Computed values

- theta-aluminum(III) oxide, complex of gallium incorporated on the aluminum sublattice and hydrogen at an interstitial site, charge 0, spin 1/2, on the Al site with 4 O at a mean 1.77 Å, about C1 symmetry, nucleus: Al with 6 O at 1.82 to 2.02 Å, 4.32 Å from the atom with the most spin: PBEsol on HSE06 geometries (remark: this charge is never the stable one) ²⁷Al quadrupolar coupling constant -5.14 MHz, integrated spin magnetization in the atom's Voronoi volume 0.006 electrons
- AlN (aluminium nitride), technetium incorporated on the aluminum sublattice, charge -2, spin 2, about Cs symmetry, nucleus: Al with 4 N at 1.87 to 1.90 Å, 5.09 Å from the atom with the most spin, mean of 2 alike: HSE06 (remark: the sign means little, as η is near 1) ²⁷Al quadrupolar coupling constant -2.12 MHz, asymmetry of the EFG tensor 0.98